Calculations on the Au-Cu-Sn compound Au3Cu3Sn2 (Amm2, No. 38) with r2SCAN meta-GGA yield a maximum distance from Sn to its first-shell neighbors of 3.250 Å.

With DFT (PBEsol), we obtain for Mg2GeSiO6 (Cc) (+4.5% shear strain between [100] and [010]) a mean nearest-neighbour distance of 1.745 Å, a minimum first-shell distance around O of 1.607 Å and a maximum distance from O to its first-shell neighbors of 1.801 Å.